DFT results

hybrid DFT (HSE06) run on molecule of O2 occupying an interstice of a low-density amorphous InGaZnO4 network (mass density 4.75 g/cm³), mean over sites beside voids (remark: a learned potential made the glass; not checked against measurements, and a related check on crystals missed) finished: effective U parameter (correlation energy) = 0.50 eV
hybrid DFT (HSE06) run on O vacancy near the interface of ZrO2/SiO2 on Si(001), 0.4 Å into the amorphous SiO2 from interface 3, the second interface of SiO2 with ZrO2, at a site bonded to 1 Si + 2 Zr (remark: one site in one model; not converged with the cell's size; this method missed its lab check) finished: effective correlation energy U (negative for negative-U behavior), charge state +1 = -1.69 eV
HISS run on Ga vacancy near the HfO2/GaN(0001) interface, 3.5 Å into the GaN from interface 1, the Ga face, (0001), of GaN against HfO2, at a site bonded to 4 N (remark: one site in one model; includes a wider rearrangement of the stack; a broken-symmetry spin state; the same calculation in HSE06 missed its lab check) finished: effective correlation energy U (negative for negative-U behavior), charge state 0 = -0.26 eV
TASK run on Ga on As's site near the interface of HfO2 on GaAs(110), 7.3 Å into the GaAs from interface 1, the upper (110) face of GaAs against HfO2, at a site bonded to 4 Ga (remark: one site in one model; the same calculation in HSE06 missed its lab check) finished: effective correlation energy U (negative for negative-U behavior), charge state +1 = 0.58 eV, effective correlation energy U (negative for negative-U behavior), charge state 0 = 0.35 eV, effective correlation energy U (negative for negative-U behavior), charge state -1 = 0.38 eV
TASK run on interstitial H near the interface of nitrided SiO2 on Si0.75Ge0.25(110) strained to Si, 5.1 Å into the amorphous SiO2 from interface 2, bonded to 1 O at charge +1, bonded to 1 Si at charge -1 (remark: one site in one model; its depth differs with its charge; the same calculation in HSE06 missed its lab check) finished: effective correlation energy U (negative for negative-U behavior), charge state 0 = -1.69 eV
TASK run on nitrogen vacancy (V_N) in the vicinity of the Si4O5N2/Si(001) interface, 1.7 Å into the amorphous Si4O5N2 from interface 1, at a site bonded to 3 Si (remark: one site in one model; the carrier is trapped on other atoms nearby; its rebonding leaves an atom further out short of a bond; not converged with the cell's size; the same calculation in HSE06 missed its lab check) finished: effective correlation energy U (negative for negative-U behavior), charge state 0 = 0.23 eV
HISS run on interstitial C near the interface of Al2O3 on 4H-SiC(0001), 2.8 Å into the amorphous Al2O3 from interface 1, the Si face, (0001), of 4H-SiC against Al2O3, bonded to 1 Al + 2 O at charge +2, bonded to 2 Al + 1 H + 1 O at charge -2 (remark: one site in one model; its rebonding leaves an atom further out short of a bond; the defect moves or rebonds away from this site; the same calculation in HSE06 missed its lab check) finished: effective correlation energy U (negative for negative-U behavior), charge state 0 = 0.89 eV, effective correlation energy U (negative for negative-U behavior), charge state -1 = 0.96 eV
DD-PBE0 run on O interstitial in 2:1:1 (In:Ga:Zn) amorphous In-Ga-Zn oxide, at a site where it rests at charge 0 as a peroxide ion, with O bonded to In at 2.12 Å, In at 2.22 Å, and O bonded to Zn at 2.01 Å, In at 2.16 Å (remark: a learned potential made the glass; not checked against measurements, and a related check on crystals missed; a single hole may be bound too weakly; one site in one model) finished: effective U parameter (correlation energy) = -0.81 eV
DFT (r2SCAN) run on V_O defect in the vicinity of the interface between Al2O3 and the As-terminated (001) surface of In0.5Ga0.5As, 1.3 Å into the amorphous Al2O3 from interface 2, the lower As-terminated (001) face of In0.5Ga0.5As against Al2O3, at a site bonded to 3 Al (remark: one site in one model; includes a wider rearrangement of the stack; not converged with the cell's size; a lower structure may be missing; the same calculation in HSE06 missed its lab check) finished: effective correlation energy U (negative for negative-U behavior), charge state +1 = -1.41 eV
HISS run on vacant oxygen site near the boundary between (11-20)-oriented ZnO and its amorphous Al2O3 overlayer, 0.6 Å into the ZnO from interface 2, at a site bonded to 1 Al + 3 Zn (remark: one site in one model; the same calculation in HSE06 missed its lab check) finished: effective correlation energy U (negative for negative-U behavior), charge state +1 = -0.39 eV
HISS run on N dangling bond (backed by two Si) near the interface of Si3N4 on GaN(1-100), 1.5 Å into the amorphous Si3N4 from interface 1 (remark: one site in one model; the same calculation in HSE06 missed its lab check) finished: effective correlation energy U (negative for negative-U behavior), charge state 0 = 0.83 eV
HISS run on O vacancy near the interface of orthorhombic HfO2(100) on amorphous Al2O3, 1.0 Å into the amorphous Al2O3 from interface 2, at a site bonded to 2 Al + 1 Hf (remark: one site in one model; a lower structure may be missing; the same calculation in HSE06 missed its lab check) finished: effective correlation energy U (negative for negative-U behavior), charge state +1 = 0.46 eV
HISS run on interstitially incorporated Fe close to where the SiO2 film meets the Si(001) substrate in model 2, 1.5 Å into the Si from interface 1, bonded to 4 O at charge +2, bonded to 6 Si at charge -2 (remark: one site in one model; includes a wider rearrangement of the stack; the defect moves or rebonds away from this site; a charge may be bound only by the small cell) finished: effective correlation energy U (negative for negative-U behavior), charge state 0 = 0.44 eV
HISS run on O interstitial near the amorphous ZrO2/amorphous Al2O3 interface, 3.2 Å into the amorphous ZrO2 from interface 2, bonded to 2 O at charge +2, bonded to 3 Zr at charge -2 (remark: one site in one model; its depth differs with its charge; the same calculation in HSE06 missed its lab check) finished: effective correlation energy U (negative for negative-U behavior), charge state +1 = 0.27 eV
TASK run on a Ga vacancy near the interface of pseudomorphic Al0.25Ga0.75N on GaN(0001), 4.2 Å into the GaN from interface 2, the N face, (000-1), of GaN against Al0.25Ga0.75N, at a site bonded to 4 N (remark: one site in one model; the defect moves or rebonds away from this site; a broken-symmetry spin state; the same calculation in HSE06 missed its lab check) finished: effective correlation energy U (negative for negative-U behavior), charge state +1 = 0.42 eV
HISS run on V_As near the interface of coherently strained In0.5Ga0.5As on InP(001), 0.8 Å into the In0.5Ga0.5As from interface 1, at a site bonded to 1 Ga + 3 In (remark: one site in one model; the same calculation in HSE06 missed its lab check) finished: effective correlation energy U (negative for negative-U behavior), charge state +2 = -0.40 eV, effective correlation energy U (negative for negative-U behavior), charge state +1 = 1.13 eV, effective correlation energy U (negative for negative-U behavior), charge state 0 = 0.00 eV
DFT (r2SCAN) run on C interstitial near the amorphous SiO2/amorphous InGaZnO4 interface, 1.4 Å into the amorphous InGaZnO4 from interface 2, bonded to 1 Ga + 2 O at charge +2, bonded to 2 O + 1 Zn at charge 0 (remark: one site in one model; includes a wider rearrangement of the stack; the defect moves or rebonds away from this site; not converged with the cell's size; the same calculation in HSE06 missed its lab check) finished: effective correlation energy U (negative for negative-U behavior), charge state +1 = -1.64 eV
HISS run on interstitial O in the HfSiO4/Si(001) interface region, 0.8 Å into the Si from interface 2, the lower (001) face of Si against HfSiO4, bonded to 2 Si at charge 0, bonded to 1 Hf + 1 Si at charge -2 (remark: one site in one model; includes a wider rearrangement of the stack; the defect moves or rebonds away from this site; its depth differs with its charge; the same calculation in HSE06 missed its lab check) finished: effective correlation energy U (negative for negative-U behavior), charge state -1 = -2.69 eV
hybrid DFT (HSE06) run on O vacancy near the interface of Al2O3/SiO2 on Si(001), 1.4 Å into the amorphous SiO2 from interface 4, the lower (001) face of Si against SiO2, at a site bonded to 2 Si (remark: one site in one model; includes a wider rearrangement of the stack; this method missed its lab check) finished: effective correlation energy U (negative for negative-U behavior), charge state +1 = -0.79 eV
DFT (r2SCAN) run on interstitial H near the interface of Al2O3 on In-terminated InP(001), 1.7 Å into the InP from interface 2, the lower cation-terminated (001) face of InP against Al2O3, bonded to 1 P at charge +1, bonded to 1 P at charge -1 (remark: one site in one model; its depth differs with its charge; the same calculation in HSE06 missed its lab check) finished: effective correlation energy U (negative for negative-U behavior), charge state 0 = -0.12 eV
HISS run on O interstitial near the amorphous HfO2/amorphous InGa3Zn2O8 interface, 2.5 Å into the amorphous HfO2 from interface 1, bonded to 2 Hf + 1 O at charge +2, bonded to 3 Hf + 1 Zn at charge -2 (remark: one site in one model; includes a wider rearrangement of the stack; the defect moves or rebonds away from this site; the same calculation in HSE06 missed its lab check) finished: effective correlation energy U (negative for negative-U behavior), charge state -1 = -1.00 eV
HISS run on N on O's site near the interface of amorphous Al2O3 on amorphous InGaZn4O7, 1.0 Å into the amorphous InGaZn4O7 from interface 1, at a site bonded to 1 Al + 2 Ga + 1 Zn (remark: one site in one model; includes a wider rearrangement of the stack; not converged with the cell's size; the same calculation in HSE06 missed its lab check) finished: effective correlation energy U (negative for negative-U behavior), charge state +3 = 0.09 eV
HISS run on silicon vacancy (V_Si) in the vicinity of the Si(001)-Al2O3 interface, 8.6 Å into the Si from interface 1, the upper (001) face of Si against Al2O3, at a site bonded to 4 Si (remark: one site in one model; a nearby site is lower; a lower state of another sort isn't counted; the defect moves or rebonds away from this site; the same calculation in HSE06 missed its lab check) finished: effective correlation energy U (negative for negative-U behavior), charge state 0 = 0.32 eV, effective correlation energy U (negative for negative-U behavior), charge state -1 = 0.61 eV
TASK run on Ga vacancy near the Al2O3/Ga-terminated GaAs(001) interface, 0.8 Å into the GaAs from interface 1, the upper cation-terminated (001) face of GaAs against Al2O3, at a site bonded to 2 As + 2 O (remark: one site in one model; the same calculation in HSE06 missed its lab check) finished: effective correlation energy U (negative for negative-U behavior), charge state -1 = 1.34 eV, effective correlation energy U (negative for negative-U behavior), charge state -2 = 0.08 eV
hybrid DFT (HSE06) run on interstitial H near the interface of Si3N4 on Si(001), 1.5 Å into the amorphous Si3N4 from interface 2, bonded to 1 N at charge +1, bonded to 1 Si at charge -1 (remark: one site in one model; the H stays a proton, with its electrons on the stack's own atoms; its depth differs with its charge; this method missed its lab check) finished: effective correlation energy U (negative for negative-U behavior), charge state 0 = -1.31 eV
DD-PBE0 run on O interstitial in 1:2:1 (In:Ga:Zn) amorphous In-Ga-Zn oxide, at a site where it rests at charge 0 as a peroxide ion, with O bonded to Ga at 1.91 Å, Zn at 1.94 Å, and O bonded to Ga at 1.87 Å (remark: a learned potential made the glass; not checked against measurements, and a related check on crystals missed; a single hole may be bound too weakly; one site in one model; includes a lasting rearrangement of the glass) finished: effective U parameter (correlation energy) = -0.69 eV
TASK run on near-interface Si_Hf in an a-HfO2/a-In3GaZn2O8 stack, 2.5 Å into the amorphous HfO2 from interface 1, at a site bonded to 8 O (remark: one site in one model; involves a charge at which the stack's own anions bond to each other; not converged with the cell's size; the same calculation in HSE06 missed its lab check) finished: effective correlation energy U (negative for negative-U behavior), charge state +3 = 0.49 eV, effective correlation energy U (negative for negative-U behavior), charge state +2 = 0.34 eV, effective correlation energy U (negative for negative-U behavior), charge state +1 = -0.12 eV
DFT (r2SCAN) run on interstitial H in the HfO2/Ge(001) interface region, 3.8 Å into the amorphous HfO2 from interface 1, the upper (001) face of Ge against HfO2, bonded to 1 O at charge +1, bonded to 3 Hf at charge -1 (remark: one site in one model; includes a wider rearrangement of the stack; its rebonding leaves an atom further out short of a bond; its depth differs with its charge; the same calculation in HSE06 missed its lab check) finished: effective correlation energy U (negative for negative-U behavior), charge state 0 = -1.67 eV
HISS run on H interstitial near the interface of fully strained In0.5Ga0.5P on GaAs(001), 0.4 Å into the GaAs from interface 1, bonded to 1 P at charge +1, bonded to 1 Ga at charge -1 (remark: one site in one model; its depth differs with its charge; the same calculation in HSE06 missed its lab check) finished: effective correlation energy U (negative for negative-U behavior), charge state 0 = -0.82 eV
hybrid DFT (HSE06) run on near-interfacial V_O center in the SiO2 (amorphous)/β-Ga2O3(010) stack, 1.5 Å into the amorphous SiO2 from interface 1, at a site bonded to 2 Si (remark: one site in one model; includes a wider rearrangement of the stack; this method missed its lab check) finished: effective correlation energy U (negative for negative-U behavior), charge state +1 = -2.01 eV
TASK run on near-interface Ge vacancy in SiO2/Si0.5Ge0.5(001) (Si0.5Ge0.5 pseudomorphic to Si), 3.3 Å into the Si0.5Ge0.5 from interface 2, at a site bonded to 2 Ge + 2 Si (remark: one site in one model; a nearby site is lower; a lower state of another sort isn't counted; includes a wider rearrangement of the stack; its rebonding leaves an atom further out short of a bond; not converged with the cell's size; the same calculation in HSE06 missed its lab check) finished: effective correlation energy U (negative for negative-U behavior), charge state -1 = 1.40 eV
TASK run on V_Al near the interface of coherently strained Al0.5Ga0.5N on GaN(0001), 3.5 Å into the Al0.5Ga0.5N from interface 2, the N face, (000-1), of GaN against Al0.5Ga0.5N, at a site bonded to 4 N (remark: one site in one model; the defect moves or rebonds away from this site; not converged with the cell's size; the same calculation in HSE06 missed its lab check) finished: effective correlation energy U (negative for negative-U behavior), charge state +3 = 1.06 eV